Simulation summary

A Zn atom (with a share of the trapped electrons; neighbours O at 1.94, 2.00 and 2.03 Å; nearest metal Zn at 2.45 Å; 1.77 Å from the defect) at an O vacancy (charge 0; the missing O was bonded to 4 Zn; nearest metals Zn at 1.6 Å, Zn at 1.8 Å, Zn at 1.8 Å, Zn at 2.9 Å and Zn at 3.1 Å) in amorphous oxide with a metal composition of In:Ga:Zn = 1:3:6 was studied in HSE06 on r2SCAN geometries (remark: such values missed their lab check; a learned potential made the glass), where its quadrupole coupling C_Q of ⁶⁷Zn equals 19.7 MHz and its field-gradient asymmetry η equals 0.19.
A Pd-on-Ga substitution in zinc-blende gallium arsenide (charge -1, spin 1, about C3v symmetry, nucleus: As with 4 Ga at 2.45 to 2.47 Å, 6.18 Å from the atom with the most spin, mean of 6 alike) was studied in PBEsol on HSE06 geometries (remark: the ground state is unsure; sensitive to the k-mesh; the isotropic part lacks core polarization; in a test radical the isotropic part was over 25% off the all-electron value), where its isotropic ⁷⁵As hyperfine coupling a equals 20.2 MHz and its axial ⁷⁵As hyperfine coupling b (A∥ = a + 2b) equals 6.69 MHz.
Within HSE06 hybrid DFT, interstitial H near the a-HfO2/a-Al2O3 interface (site in a-HfO2 at 2.7 Å from interface no. 1, bound to 1 O in the +1 state and to 2 Hf in the -1 state) (remark: one site in one model) is found to have a net spin moment (charge state -1) of 0.00 μB, a length of the H atom's shortest bond, to Hf (charge state -1) of 1.994 Å and an intrinsic atomic orbital (IAO) charge of the H atom (charge state -1) of -0.33 e.
An Ir-on-Zn substitution in B4 zinc oxide (μ_tot(q = +2) = 1 μB, μ_tot(q = +1) = 2 μB) was studied in HSE06 hybrid DFT (remark: such energies were too low in their lab check), where its vertical photoionization energy (electron release from charge +1) equals 2.07 eV and its vertical emission energy if radiative (hole capture at charge +1) equals 0.47 eV.
a Si dangling bond (backed by three O) with added S near the interface of SiO2 on Si0.75Ge0.25(110) strained to Si (a-SiO2 side of interface 2, d = 4.3 Å) was studied in HSE06 hybrid DFT (remark: one site in one model), where its net spin moment (charge state -1) equals 0.00 μB, its length of the S atom's shortest bond, to Si (charge state -1) equals 1.972 Å and its intrinsic atomic orbital (IAO) charge of the S atom (charge state -1) equals -0.76 e.
Within PBEsol ΔSCF on r2SCAN+rVV10 geometries, a Mo atom (in C6MoO6; bonded to 6 C, and to 2 Ta of the surface) of reacted Mo(CO)6 (split into C5MoO5 (on Ta) and CO (on Ta)) on bare θ-TaN(0001), ending in Ta (adsorbed at an areal density of 1.12/nm²) (remark: its lab check passed, but had no case like this; the surface is metastable, as it has a lower form; its calibration, in a metal, may not carry over; other products may be lower; less sure for a transition metal in a compound) is found to have a core-level Mo 3d5/2 binding energy (from the Fermi level, calibrated to one measured line) of 227.95 eV.
Ba-doped tetragonal (P42/nmc) Hf0.75Zr0.25O2 with Ba on 3.12% of cation sites and compensating vacancies on 1.56% of O sites (0 GPa, Hf23Zr8BaO63 quasirandom supercell, single configuration) was studied in DFT-LDA (remark: the same calculation in r2SCAN+rVV10 missed its lab check; the tetragonal cell is distorted, and is tetragonal only on average), where its energy relative to the polar Pca21 phase equals 33.4 meV per formula unit.
Within r2SCAN meta-GGA, Ni segregant at the N-terminated Rh(111)/TiN(111) coincidence interface (solute coverage 1 atom per 1.00 nm², 16:13 coincidence cell, 13.9° rotation, TiN strained -0.4% and -0.4%) (remark: this method missed its lab check; an idealized interface, with no sites tried inside the TiN; the host has moments that may be an artifact) is found to have a Rice-Wang change in the work of separation per solute atom (negative if embrittling) (solute on the TiN fracture surface) of 0.13 eV and a change in the work of separation per area (solute on the TiN fracture surface) of 0.02 J/m².
Within r2SCAN+rVV10//rev-vdW-DF2, the elementary step CH3N(CH3)CH2CH* + * → CH3N(CH3)CHCH* + H* on NiAl(100) with Al termination (remark: the same calculation in rev-vdW-DF2 missed its lab check) is found to have an activation barrier from the adsorbed reactant of 0.91 eV.
The reaction SbH3(g) → SbH2* + H* (dissociative adsorption; SbH2 goes to the In atom and H to the P atom) at two bonded surface atoms (bare In and bare P) on clean InP(110) (1.47 nm² cell) was studied in transition-state theory on RPBE//r2SCAN+rVV10 (remark: r2SCAN+rVV10 missed its lab check on barriers), where its log10 of the rate of crossing the barrier in s⁻¹ (from the gas at 1 Torr, per free site, 400 °C) equals -3.9, its log10 of the rate of crossing the barrier in s⁻¹ (from the gas at 1 Torr, per free site, 550 °C) equals -2.7 and its log10 of the rate of crossing the barrier in s⁻¹ (from the gas at 1 Torr, per free site, 700 °C) equals -1.8.
An O atom (neighbours Ga at 1.85 Å (which has 4 O), Ga at 1.91 Å (4 O), Ga at 2.05 Å (4 O); 2.38 Å from the defect) at an O vacancy holding two H (charge 0; as two H on metals; the missing O was bonded to 3 Ga and 1 Zn; nearest metals Ga at 1.7 Å, Ga at 2.0 Å, Ga at 2.4 Å, Zn at 2.7 Å and Ga at 3.5 Å) in amorphous oxide with a metal composition of In:Ga:Zn = 1:4:1 was studied in LAK ΔSCF on r2SCAN geometries (remark: not checked against measurements; a learned potential made the glass), where its core-level O 1s binding-energy shift (relative to its element's mean in the defect-free film) equals 0.59 eV.
A Si vacancy paired with a vanadium-on-Si substitution in 4H-silicon carbide (4H polytype, charge -2, spin 1/2, on the hexagonal site of Si and the quasi-cubic site of Si, about C1 symmetry, nucleus: Si with 4 C at 1.82 to 1.91 Å, 1.82 Å from the atom with the most spin) was studied in PBEsol on HSE06 geometries (remark: the ground state is unsure), where its net spin on the atom (in its Voronoi cell) equals 0.009 electrons.